Computed values

Compound & Space group & Case & Method & Remark & Result \\
\hline
HfZrSe$_{2}$Te$_{2}$ & P2/m & freestanding sheet, 2-layer stack & rVV10 & - & electronic DOS in a window of about ±0.2 eV centered on the Fermi energy 0.143 states/eV per atom \\
TiMoN$_{2}$ & - & film, in (10-10) orientation,, ~7 Å thick & r2SCAN & - & electronic DOS in a window of about ±0.2 eV centered on the Fermi energy 0.555 states/eV per atom \\
NbBiCl & P3m1 & - & PBE+D3(BJ) & - & electronic DOS in a window of about ±0.2 eV centered on the Fermi energy 0.561 states/eV per atom; average Fermi velocity 4.305 10⁵ m/s \\
ordered Zr$_{0.5}$Ti$_{0.5}$Si & Pmc2$_{1}$ & - & PBEsol & - & electronic DOS in a window of about ±0.2 eV centered on the Fermi energy 0.305 states/eV per atom \\
ZrN (10-10) surface & P6$_{3}$/mmc & film thickness 11.1 Å & rev-vdW-DF2 & - & electronic DOS in a window of about ±0.2 eV centered on the Fermi energy 0.394 states/eV per atom \\
Fe4Co & C2/m & (100) surface, 10.4 Å film & r2SCAN & doubtful & electronic DOS in a window of about ±0.2 eV centered on the Fermi energy 1.791 states/eV per atom \\
B27-TiB (0 0 1) surface & - & film thickness 9.1 Å & PW91 & - & electronic DOS in a window of about ±0.2 eV centered on the Fermi energy 0.723 states/eV per atom \\
HfTiGe$_{2}$Si$_{2}$ (1 1 0) surface & F222 & film thickness 8.6 Å & PBE & - & electronic DOS in a window of about ±0.2 eV centered on the Fermi energy 0.597 states/eV per atom \\
ordered Ga$_{0.5}$Al$_{0.5}$ (1 0 0) surface & Cmmm & film thickness 14.2 Å & PBEsol & - & electronic DOS in a window of about ±0.2 eV centered on the Fermi energy 0.383 states/eV per atom \\
hcp Y (10-10) surface & - & film thickness 18.7 Å & LDA & - & electronic DOS in a window of about ±0.2 eV centered on the Fermi energy 1.992 states/eV per atom \\
ZrMoTe$_{8}$ (1 0 0) surface & P422 & film thickness 12.9 Å & PBE & - & electronic DOS in a window of about ±0.2 eV centered on the Fermi energy 0.649 states/eV per atom \\
AlCu (1 1 0) surface & P4/mmm & film thickness 4.0 Å & r2SCAN & - & electronic DOS in a window of about ±0.2 eV centered on the Fermi energy 0.328 states/eV per atom \\
WGeSi (1 0 0) surface & I4mm & film thickness 6.6 Å & LDA & - & electronic DOS in a window of about ±0.2 eV centered on the Fermi energy 0.760 states/eV per atom \\
HfZrSi2 & Pmc21 & (010) surface, 15.9 Å film & r2SCAN & - & electronic DOS in a window of about ±0.2 eV centered on the Fermi energy 0.541 states/eV per atom \\
HfTa & R-3m & (11-20) surface, 7.6 Å film & PBEsol & - & electronic DOS in a window of about ±0.2 eV centered on the Fermi energy 1.559 states/eV per atom \\
Sn$_{2}$Si$_{3}$C$_{4}$Ge (11-20) surface & P3m1 & film thickness 5.2 Å & LDA & - & electronic DOS in a window of about ±0.2 eV centered on the Fermi energy 0.275 states/eV per atom \\